Calculated properties

orthorhombic Cs$_{2}$ZnCl$_{2}$F$_{3}$ in Cmmm | r2SCAN meta-GGA (remark: doubtful: the cell and its end members may not have kept one structure) | alloy formation enthalpy from the P4/mmm parent compounds Cs$_{2}$ZnF$_{5}$ and Cs$_{2}$ZnCl$_{5}$ -42.77 meV per atom
hexagonal SrPtP in P-6m2 | HSE06 hybrid DFT (remark: without LO-TO splitting) | highest Γ-point phonon frequency 312 1/cm
cubic CaGeF$_{6}$ in Fm-3m | DFT-LDA | effective mass of electrons 0.66 mₑ
monoclinic CdIn$_{2}$Te$_{2}$Se$_{2}$ in C2 | r2SCANh | calculated band-gap energy 1.7 eV